Calculated properties

When MoNi4P (P21/m) is calculated with r²SCAN (remark: the magnetic order is undecided), the largest atomic moment is 0.68 μB, the magnetisation is 0.23 T, the size of the spin polarisation at Fermi level is 54 % and the lead of parallel spins over the best other order is 2 meV per magnetic atom.
We ran r²SCAN on Ti2Zn3Sn (No. 139) and found that its largest atomic moment is 0.71 μB, its magnetisation is 0.00 T, its size of the spin polarisation at Fermi level is 0.00 % and its lead of parallel spins over the best other order is -6 meV per magnetic atom.
We ran r2SCAN+U+rVV10 on LaVF7 (No. 15) (remark: the magnetic order is undecided) and found that its largest atomic moment is 0.77 μB, its magnetisation is 0.10 T and its lead of parallel spins over the best other order is 0.0 meV per magnetic atom.
When CoAlCrBSe6 (C2/m) is calculated with r2SCAN+rVV10, the largest atomic moment is 2.86 μB, the magnetisation is 0.00 T, the size of the spin polarisation at Fermi level is 0.00 % and the lead of parallel spins over the best other order is -6 meV per magnetic atom.
When Mn2Rh4SnGe (No. 123) is calculated with r²SCAN, the largest atomic moment is 4.01 μB, the magnetisation is 1.01 T, the size of the spin polarisation at Fermi level is 71 % and the lead of parallel spins over the best other order is 120 meV per magnetic atom.
When LiYCo2Al2 (Imm2) is calculated with r²SCAN, the largest atomic moment is 1.39 μB, the magnetisation is 0.27 T, the size of the spin polarisation at Fermi level is 35 % and the lead of parallel spins over the best other order is 10 meV per magnetic atom.
When CdCo3S4 (No. 156) is calculated with r2SCAN+rVV10, the largest atomic moment is 2.27 μB, the magnetisation is 0.00 T and the lead of parallel spins over the best other order is -140 meV per magnetic atom.
We ran r²SCAN on Zr2CrB2 (No. 127) and found that its largest atomic moment is 2.18 μB, its magnetisation is 0.00 T, its size of the spin polarisation at Fermi level is 0.00 % and its lead of parallel spins over the best other order is -62.3 meV per magnetic atom.
We ran r2SCAN+U on NaMnMoO4F (No. 15) and found that its largest atomic moment is 4.22 μB, its magnetisation is 0.00 T and its lead of parallel spins over the best other order is -16 meV per magnetic atom.
We ran r²SCAN on CuAl3O6 (No. 33) and found that its largest atomic moment is 1.04 μB, its magnetisation is 0.00 T and its lead of parallel spins over the best other order is -9 meV per magnetic atom.
We ran r2SCAN+rVV10 on LuMgTiH7 (No. 156) and found that its largest atomic moment is 0.59 μB, its magnetisation is 0.00 T, its size of the spin polarisation at Fermi level is 0.00 % and its lead of parallel spins over the best other order is -55 meV per magnetic atom.
We ran r²SCAN on YZn2MoO6 (No. 29) (remark: the magnetic order is undecided) and found that its largest atomic moment is 0.50 μB, its magnetisation is 0.04 T, its size of the spin polarisation at Fermi level is 88 % and its lead of parallel spins over the best other order is -5 meV per magnetic atom.
When Sc4Fe7Si6 (No. 229) is calculated with r²SCAN, the largest atomic moment is 2.50 μB, the magnetisation is 0.36 T and the size of the spin polarisation at Fermi level is 28 %.
When Ho2CrO2S4 (No. 71) is calculated with r2SCAN+rVV10 (remark: 4f moments left out), the largest atomic moment is 3.25 μB, the magnetisation is 0.00 T and the lead of parallel spins over the best other order is -110 meV per magnetic atom.
We ran r²SCAN on Zr2Mn5Sn3 (No. 25) (remark: the magnetic order is undecided) and found that its largest atomic moment is 4.01 μB, its magnetisation is 0.21 T, its size of the spin polarisation at Fermi level is 8 % and its lead of parallel spins over the best other order is -60 meV per magnetic atom.
When Ba2MoTcO6 (P4/mmm) is calculated with r²SCAN, the largest atomic moment is 1.44 μB, the magnetisation is 0.09 T and the size of the spin polarisation at Fermi level is 100 %.